Simulation summary

Formula  Space group  System  Theory  Remark  Result
zincblende boron nitride  -  vanadium atom occupying a B lattice site, spin magnetic moments of 0 and 1 μB in charge states +2 and +1, respectively  HISS  this method missed its lab check  transition level ε(+2/+1) measured from the VBM 0.27 eV; transition level ε(+2/+1) measured down from the CBM 6.38 eV
monoclinic hafnium dioxide  P2<sub>1</sub>/c  N–Sc complex (N<sub>O</sub>–Sc<sub>Hf</sub>), minimum-energy configuration at every charge state  DD-r2SCAN  the pair may not be bound; its two charges lie on unlike sites or axes; not checked against measurements  transition level ε(+1/−2) measured from the VBM 2.57 eV; linear pressure coefficient of ε(+1/-2) − E<sub>VBM</sub> 8 meV/GPa; pressure derivative of the (+1/-2) level depth below the conduction-band minimum -1 meV/GPa
hexagonal La2O3  P-3m1  Ag on La's site  DFT-HSE06  less sure for a partly filled d or f shell; r2SCAN misplaces the host's 4f levels; a lower state may be missing; the host's gap may be too narrow  transition level ε(−2/−4) measured from the VBM 4.57 eV; transition level ε(−2/−4) measured down from the CBM 0.66 eV
rhombohedral Bi2Te3  R-3m  Zr on Bi's site  r2SCAN+rVV10 with HSE06 band edges + a hydrogenic model with r2SCAN's band mass  spin-orbit coupling matters here, and is left out; less sure for a partly filled d or f shell; this method missed its lab check  transition level ε(+1/0) measured from the VBM 0.84 eV; donor ionization energy (+1/0) 0.00 eV
ordered Hf<sub>0.5</sub>Zr<sub>0.5</sub>O<sub>2</sub>  Pc  Al atom occupying a Hf lattice site, spin magnetic moments of 1 and 0 μB in charge states 0 and -1, respectively  HISS  the same atoms are lower as another defect; this method missed its lab check  acceptor ionization energy (0/−1) 1.62 eV; transition level ε(0/−1) measured down from the CBM 4.88 eV
4H-SiC  P63mc  vacancy of Si next to interstitial H, in its lowest form at each charge  DFT-r2SCAN  the spin is unsure; not checked against measurements  acceptor ionization energy (0/−1) 1.03 eV; linear pressure coefficient of ε(0/-1) − E<sub>VBM</sub> -5 meV/GPa; pressure derivative of the (0/-1) level depth below the conduction-band minimum 7 meV/GPa
indium(III) phosphide (InP)  -  S–vacancy complex (S<sub>P</sub>–V<sub>In</sub>), minimum-energy configuration at every charge state  DFT-r2SCAN  -  transition level ε(−1/−2) measured from the VBM 0.48 eV; linear pressure coefficient of ε(-1/-2) − E<sub>VBM</sub> -23 meV/GPa; pressure derivative of the (-1/-2) level depth below the conduction-band minimum 108 meV/GPa
YAl3N4  Cm  Au on Al's site, an ordered alloy, on the 2a site with 4 N neighbours at a mean 1.96 Å  r2SCAN with HSE06 band edges  spin-orbit coupling matters here, and is left out; less sure for a partly filled d or f shell; an unsure finite-size correction; the host's gap may be too narrow  transition level ε(+3/0) measured from the VBM 0.73 eV; transition level ε(+3/0) measured down from the CBM 2.98 eV
bixbyite scandium(III) oxide  -  Ni atom occupying a Sc lattice site, site 8a, first coordination shell 6 × O, average site–O distance 2.12 Å  DFT-HSE06  less sure for a partly filled d or f shell; a charge may not be stable; the carriers may be the host's own; the host's gap may be too narrow; this method missed its lab check  transition level ε(+3/+1) measured from the VBM 0.19 eV; transition level ε(+3/+1) measured down from the CBM 5.52 eV
gallium(III) arsenide (GaAs)  -  Fe interstitial, minimum-energy configuration at every charge state  DFT-r2SCAN  one charge would lose its carrier to a band  transition level ε(+2/+1) measured from the VBM -0.01 eV; linear pressure coefficient of ε(+2/+1) − E<sub>VBM</sub> -43 meV/GPa; pressure derivative of the (+2/+1) level depth below the conduction-band minimum 153 meV/GPa
alpha-aluminium oxide  R-3c  N–vacancy complex (N<sub>O</sub>–V<sub>O</sub>), spin magnetic moments of 1 and 0 μB in charge states 0 and -1, respectively  HISS  this method missed its lab check  acceptor ionization energy (0/−1) 5.42 eV; transition level ε(0/−1) measured down from the CBM 4.03 eV
ordered Ga<sub>0.75</sub>Al<sub>0.25</sub>P  P-43m  Ag atom occupying a Ga lattice site, ordered alloy  r2SCAN with HSE06 band edges + a polaron self-interaction correction  less sure for a partly filled d or f shell; may be too deep; a charge may not be stable  transition level ε(−1/−2) measured from the VBM 1.15 eV; transition level ε(−1/−2) measured down from the CBM 1.14 eV
zincblende boron arsenide  -  Pt interstitial  r2SCAN with HSE06 band edges  a lower state may be missing; spin-orbit coupling matters here, and is left out; less sure for a partly filled d or f shell  transition level ε(+1/0) measured from the VBM 0.35 eV; donor ionization energy (+1/0) 1.48 eV
gallium(III) phosphide (GaP)  -  Re atom occupying a Ga lattice site  DFT-HSE06  spin-orbit coupling matters here, and is left out; less sure for a partly filled d or f shell  transition level ε(+1/0) measured from the VBM 0.36 eV; donor ionization energy (+1/0) 1.90 eV; acceptor ionization energy (0/−1) 1.74 eV; transition level ε(0/−1) measured down from the CBM 0.52 eV
ordered AlSb<sub>0.75</sub>As<sub>0.25</sub>  P-43m  F atom occupying an As lattice site, ordered alloy  DFT-HSE06  spin-orbit coupling matters here, and is left out  transition level ε(+2/0) measured from the VBM 0.47 eV; transition level ε(+2/0) measured down from the CBM 0.96 eV
NO substituting for Se in freestanding single-layer InSe  -  -  DFT-HSE06  such values missed their lab check  transition level ε(+1/0) measured from the VBM 0.66 eV; donor ionization energy (+1/0) 1.61 eV; (+1/0) transition level referenced to vacuum -5.78 eV; acceptor ionization energy (0/−1) 1.13 eV; transition level ε(0/−1) measured down from the CBM 1.14 eV; (0/-1) transition level referenced to vacuum -5.31 eV
galena (lead sulphide)  -  F interstitial  HSE06 + a hydrogenic model with r2SCAN's band mass  a lower state may be missing; spin-orbit coupling matters here, and is left out; this method missed its lab check  acceptor ionization energy (0/−1) 0.00 eV; transition level ε(0/−1) measured down from the CBM 0.80 eV
cubic yttrium(III) oxide  Ia-3  Bi atom occupying an Y lattice site, minimum-energy configuration at every charge state  DFT-HSE06  not checked against measurements  transition level ε(+2/0) measured from the VBM 1.82 eV; linear pressure coefficient of ε(+2/0) − E<sub>VBM</sub> 24 meV/GPa; pressure derivative of the (+2/0) level depth below the conduction-band minimum 5 meV/GPa
quartz (silicon dioxide)  P3<sub>2</sub>21  B interstitial, spin magnetic moments of 1 and 0 μB in charge states 0 and -1, respectively, metastable in charge state 0  DFT-HSE06  one charge is never the lowest (negative U)  acceptor ionization energy (0/−1) 4.33 eV; transition level ε(0/−1) measured down from the CBM 3.49 eV
S-substitutional Si in freestanding ML GaS  -  -  r2SCAN+rVV10  such values missed their lab check  transition level ε(+2/+1) measured from the VBM -0.69 eV; transition level ε(+2/+1) measured down from the CBM 3.49 eV; (+2/+1) transition level referenced to vacuum -7.18 eV; transition level ε(+1/0) measured from the VBM 0.04 eV; donor ionization energy (+1/0) 2.77 eV; (+1/0) transition level referenced to vacuum -6.46 eV
ordered ZnSe<sub>0.25</sub>S<sub>0.75</sub>  P-43m  Ta atom occupying a Zn lattice site, ordered alloy  r2SCAN with HSE06 band edges  spin-orbit coupling matters here, and is left out; less sure for a partly filled d or f shell; an unsure finite-size correction; the host's gap may be too narrow  transition level ε(+3/+2) measured from the VBM 0.69 eV; transition level ε(+3/+2) measured down from the CBM 2.34 eV
ordered In<sub>0.5</sub>Al<sub>0.5</sub>P  P-4m2  Ti interstitial  G₀W₀@r2SCAN + r2SCAN relaxation energies  a lower state may be missing; less sure for a partly filled d or f shell; a charge may not be stable; an unsure finite-size correction; not converged with the cell's size; not checked against measurements  transition level ε(+4/+3) measured from the VBM 0.26 eV
gallium(III) nitride (GaN)  -  Zn–Zn complex (Zn<sub>Ga</sub>–Zn<sub>Ga</sub>), minimum-energy configuration at every charge state  DD-r2SCAN  not checked against measurements  acceptor ionization energy (0/−1) 0.52 eV; linear pressure coefficient of ε(0/-1) − E<sub>VBM</sub> 3 meV/GPa; pressure derivative of the (0/-1) level depth below the conduction-band minimum 34 meV/GPa
rutile germanium oxide  P4<sub>2</sub>/mnm  Gd atom occupying a Ge lattice site  r2SCAN with HSE06 band edges + a polaron self-interaction correction  the host's gap may be too narrow; this method missed its lab check; 4f levels left out  acceptor ionization energy (0/−1) 0.84 eV; transition level ε(0/−1) measured down from the CBM 2.92 eV
ordered In<sub>0.125</sub>Al<sub>0.875</sub>N  Cm  vanadium atom occupying an Al lattice site, ordered compound, not a random alloy, Wyckoff site 4b, 4 × N at d<sub>avg</sub> = 1.90 Å  G₀W₀@r2SCAN + r2SCAN relaxation energies  less sure for a partly filled d or f shell; the host's gap may be too narrow; not converged with the cell's size; not checked against measurements  transition level ε(+2/+1) measured from the VBM 1.71 eV
zircon (ZrSiO<sub>4</sub>)  -  Zr monovacancy, spin magnetic moments of 2 and 1 μB in charge states +2 and +1, respectively  HISS  this method missed its lab check  transition level ε(+2/+1) measured from the VBM 1.39 eV; transition level ε(+2/+1) measured down from the CBM 6.02 eV
magnesium aluminum oxide spinel  -  Se atom occupying an O lattice site  DFT-HSE06  the host's gap may be too narrow  transition level ε(+4/+2) measured from the VBM 1.20 eV; transition level ε(+4/+2) measured down from the CBM 5.98 eV; transition level ε(+2/+1) measured from the VBM 1.76 eV; transition level ε(+2/+1) measured down from the CBM 5.42 eV; transition level ε(+1/0) measured from the VBM 2.13 eV; donor ionization energy (+1/0) 5.06 eV
an extra Sn atom in hydrogenated amorphous silicon carbide (SiC:H) with 42% H  -  mean over cells' lowest sites  PBEsol on r2SCAN geometries  not checked against measurements; the glass is a bond-switching model  transition level ε(+2/+1) measured from the VBM 0.01 eV; transition level ε(+1/0) measured from the VBM 0.12 eV
lanthanum interstitial in amorphous Si<sub>4</sub>O<sub>5</sub>N<sub>2</sub>  -  lowest-energy site per supercell, averaged over supercells  DD-PBE0 on r2SCAN geometries  not checked against measurements; a learned potential made the glass; charge or spin leaves the guest in some cells  transition level ε(+1/0) measured from the VBM 5.51 eV
silicon (Si)  -  Au–F complex (Au<sub>Si</sub>–F<sub>i</sub>), minimum-energy configuration at every charge state  DD-r2SCAN  the spin is unsure  transition level ε(+1/0) measured from the VBM 0.34 eV; linear pressure coefficient of ε(+1/0) − E<sub>VBM</sub> 7 meV/GPa; pressure derivative of the (+1/0) level depth below the conduction-band minimum -24 meV/GPa
sinoite (disilicon dinitride oxide)  -  Ge atom occupying a Si lattice site, spin magnetic moments of 1 and 0 μB in charge states -1 and -2, respectively  DFT-r2SCAN  one charge is never the lowest (negative U); it has rearranged away from the named sites; the same atoms are lower as another defect; this method missed its lab check  transition level ε(−1/−2) measured from the VBM 4.27 eV; transition level ε(−1/−2) measured down from the CBM 1.35 eV
an extra Rh atom in amorphous Na2Si2O5  -  mean over cells' lowest sites  r2SCAN+rVV10 on r2SCAN geometries  not checked against measurements; a learned potential made the glass  transition level ε(+2/+1) measured from the VBM 1.76 eV; transition level ε(+1/−1) measured from the VBM 2.89 eV